Calculated properties

According to PBE, Li4CuCoO4 (space group P2/m) ((001) in-plane biaxial strain of -0.5%) has a volume of 9.5 Å³ per atom.
According to MACE-MPA-0+D3(BJ) (machine-learned potential), HfNiGe (space group F-43m) ((001) in-plane biaxial strain of -2%) has a volume of 16.0 Å³ per atom.